First-principles data

Mo-doped β-Ga2O3 (C2/m, 8.33% of Ga sites substituted, 3.2×10²¹ cm⁻³) (neutral dopants periodically arranged on sites with 6-fold oxygen coordination, undoped lattice constants from r2SCAN, SOC omitted) was studied in HSE06 on r2SCAN geometries (remark: not checked against measurements), where its mean energy of the majority-spin Mo d level in the conduction band (above the valence band edge) equals 7.80 eV, its bottom of the majority-spin Mo d level in the conduction band (above the valence band edge) equals 7.51 eV, its top of the majority-spin Mo d level in the conduction band (above the valence band edge) equals 8.06 eV, its filling of the majority-spin Mo d level in the conduction band equals 0.0 % and its share on Mo of the majority-spin Mo d level in the conduction band equals 42 %. Within HSE06 on r2SCAN geometries, SnO2 (P42/mnm) with a substitutional molybdenum concentration of 1.7×10²¹ cm⁻³ (6.25% of the tin positions) (periodic dopants in the neutral charge state, lattice vectors of the r2SCAN-relaxed undoped host, spin-orbit effects omitted) (remark: not checked against measurements) is found to have a mean energy of the majority-spin Mo d level in the conduction band (above the valence band edge) of 4.26 eV, a bottom of the majority-spin Mo d level in the conduction band (above the valence band edge) of 4.16 eV, a top of the majority-spin Mo d level in the conduction band (above the valence band edge) of 4.35 eV, a filling of the majority-spin Mo d level in the conduction band of 0.0 % and a share on Mo of the majority-spin Mo d level in the conduction band of 60 %.